{"formula": "ScMo2Al2In2", "sg": "Imm2", "xc": "WC", "remark": "doubtful: it includes the strain energy of another functional's geometry", "alloy formation enthalpy from the I4/mmm parent compounds ScMo2Al4 and ScMo2In4 [meV/atom]": 35.60}